Computed values

According to r²SCAN, LaTeF (P4/nmm) has a valence-band separation E_v1 − E_v2 of 0.00 eV.
According to r2SCAN+U shifted to the HSE06 gap, Ca₅Y₃Mn₃Ti₅O₂₄ (P1) has a calculated absorption onset relative to the band gap of 0.22 eV, an E_onset (direct absorption, α = 10/μm) of 2.32 eV and a maximum theoretical PV efficiency for a 0.5-micrometer-thick absorber (direct absorption only) of 18.7 %.
At the r2SCAN+rVV10 level, Ra2PBr (R-3m) shows a nearest-neighbour bond length d(Ra–P) of 3.27 Å and a nearest-neighbour bond length d(Ra–Br) of 3.60 Å.
At the r²SCAN level, La₃Ag (P4/mmm) shows an elastic constant C11 of 49.8 GPa, an elastic constant C12 of 17.3 GPa, an elastic constant C13 of 24.4 GPa, an elastic constant C33 of 33.1 GPa, an elastic constant C44 of 22.8 GPa and an elastic constant C66 of 13.6 GPa.
At the r2SCAN+rVV10 level, Cs₄AgAuP₂ (C2/m) shows a heat of formation of -0.52 eV per atom.
At the r²SCAN level, Ce2CoNi2 (C2/m) shows a D(E_F) of 0.82 per eV per atom.
According to r2SCAN+rVV10, C4H5N2SCl (Cmcm) has a S 3p orbital occupancy per atom of 4.3, a band center ε_3p − E_VBM of occupied S states of -1.16 eV, a Cl 3p orbital occupancy per atom of 5.7 and a band center ε_3p − E_VBM of occupied Cl states of -1.09 eV.
At the r2SCAN+U+rVV10 level, Mn(AsF₆)₂ (P-1) shows a Mn 3d orbital occupancy per atom of 5.1, a band center ε_3d − E_VBM of occupied Mn states of -1.29 eV, an As 4s orbital occupancy per atom of 0.6, a band center ε_4s − E_VBM of occupied As states of -10.25 eV, an As 4p orbital occupancy per atom of 0.9 and a band center ε_4p − E_VBM of occupied As states of -6.44 eV.
According to r²SCAN, the 193Ir Mössbauer spectrum of RhIr3 (I4/mmm) has a mean IS (vs. metallic Ir) of 0.24 mm/s.
At the r²SCAN level, the 121Sb Mössbauer spectrum of FePdSb4 (P2/m) shows a mean isomer shift δ with respect to InSb of -0.66 mm/s.
At the r2SCAN+rVV10 level, Sr6RhPd (Amm2) shows a D(E_F) of 0.57 per eV per atom.
According to HSE06, Sn₃AsS₆ (P2₁/m) has a calculated energy gap including spin-orbit interaction of 0.00 eV.
According to r²SCAN, RbNa2PdO2 (Pnnm) has an electron density-of-states effective mass of 14 m₀, a 300 K effective density of conduction-band states N_C of 1.3e+21 per cm³, an energy of the next same-spin conduction band above the lowest conduction band of 0.00 eV, a valence-band density-of-states effective mass of 27 m₀, a VB effective density of states at 300 K of 3.4e+21 per cm³ and a splitting between the top valence band and the next same-spin band of 0.00 eV.
According to r²SCAN, Y₂Zr₂O₇ (C2/m) has a heat of formation of -3.71 eV per atom. Experiment gives Y2Zr2O7 (Fm-3m) a formation enthalpy of -985.18 kcal/mol (298 K).
According to r²SCAN, Fe₈Si (I4/mmm) has a volume-specific absorption cross-section σ_abs/V of a small sphere in H₂O (400–700 nm) of 16 μm²/μm³ and a volume-specific absorption cross-section σ_abs/V of a small sphere in H₂O (700–1350 nm) of 5.0 μm²/μm³.
According to r²SCAN, Sc2Pt3Cu4 (C2/m) has an intensity reflection coefficient at 450 nm of 52 %, an intensity reflection coefficient at 550 nm of 46 %, an intensity reflection coefficient at 633 nm of 46 % and an intensity reflection coefficient at 650 nm of 46 %.
According to r²SCAN, BaAg₂SiF₈ (P2/m) has a F 2p orbital occupancy per atom of 5.7 and a band center ε_2p − E_VBM of occupied F states of -4.25 eV.
At the r²SCAN level, Sr2Ga3Al (P-6m2) shows a real relative permittivity (n² − k²) at 633 nm of -2.7 and an optical dielectric constant (imaginary part, 633 nm) of 14.
According to r²SCAN, Sc₂PdZn (P4/mmm) has an average Bader volume per Sc atom of 11.6 Å³, an average Bader volume per Pd atom of 25.9 Å³ and an average Bader volume per Zn atom of 23.6 Å³.
According to r2SCAN+rVV10, FrBiCdCl6 (P312) has a heat of formation of -1.54 eV per atom.
According to r2SCAN+rVV10, NbMoS₄ (Pm) has a bulk-to-shear modulus ratio of 1.49, a longitudinal acoustic velocity of 4.71 km s⁻¹, a transverse acoustic velocity of 2.80 km s⁻¹, an average elastic wave velocity v_m of 3.10 km s⁻¹, a Debye temperature (Θ_D) of 348 K and a minimum phonon thermal conductivity of 0.82 W/mK.
According to r²SCAN, YRh4Si2 (Pnma) has an elastic constant C44 of 120 GPa, an elastic constant C55 of 56.5 GPa and an elastic constant C66 of 79.6 GPa.
At the r²SCAN level, Pu₃GeC (P6₃/mmc) shows a V/N of 21.2 Å^3/atom.
According to r²SCAN, Nb₄V₂Si₅ (Ibam) has a free-carrier plasma frequency of 2.66 eV, a root-mean-square Fermi velocity of 2.62 ×10⁵ m/s, a bulk resistivity × electron mean free path of 20.0 ×10⁻¹⁶ Ω m², a lowest free-carrier plasma energy of 2.04 eV, a Drude plasma energy (maximum over directions) of 3.13 eV and a ρ × λ (best axis) of 15.9 ×10⁻¹⁶ Ω m².
According to r²SCAN, CsAsBrF₃ (P-1) has a Br 4p orbital occupancy per atom of 5.6, a band center ε_4p − E_VBM of occupied Br states of -0.52 eV, a F 2p orbital occupancy per atom of 5.6 and a band center ε_2p − E_VBM of occupied F states of -4.60 eV.
At the r2SCAN+U level, Fe₅Si₃O₁₂ (Cc) shows a heat of formation of -2.24 eV per atom.
At the r²SCAN level, MgAg₁₂Ga₃ (P4/mmm) shows a K_0 of 94 GPa.
At the r²SCAN level, TiSbS2 (C2/c) shows an imaginary part of the dielectric constant due to interband transitions at 3 eV of 6.6 and an imaginary part of the dielectric constant due to interband transitions at 5 eV of 8.0.
According to r²SCAN, CuBSe₂ (Pna2₁) has a Cu 3d orbital occupancy per atom of 9.8, a band center ε_3d − E_VBM of occupied Cu states of -2.14 eV, a B 2p orbital occupancy per atom of 2.3, a Se 4p orbital occupancy per atom of 4.3 and a band center ε_4p − E_VBM of occupied Se states of -4.48 eV.
According to r²SCAN, Y₂Pt₄Ga₅ (Fmmm) has an imaginary part of the dielectric constant due to interband transitions at 0.5 eV of 81, an imaginary part of the dielectric constant due to interband transitions at 0.75 eV of 57, an imaginary part of the dielectric constant due to interband transitions at 1 eV of 36, an imaginary part of the dielectric constant due to interband transitions at 1.25 eV of 30, an imaginary part of the dielectric constant due to interband transitions at 1.5 eV of 25 and an imaginary part of the dielectric constant due to interband transitions at 2 eV of 15.
At the r²SCAN level, Ti2Pd9Te (P4/mmm) shows a Ti 3d PDOS at E_F (states/eV/Ti atom) of 0.62, a Pd 4d PDOS at E_F (states/eV/Pd atom) of 0.30, a Te 5s PDOS at E_F (states/eV/Te atom) of 0.025 and a Te 5p PDOS at E_F (states/eV/Te atom) of 1.22.
According to r2SCAN+U+rVV10, Na₂CeMnCl₈ (P2/m) has an opposite-spin valence band edge below the VBM of 0.74 eV and a width of the fully spin-polarized energy window above the CBM of 0.05 eV.